KLu3O5 [Cmcm] by PBE → volume 14.9 Å³ per atom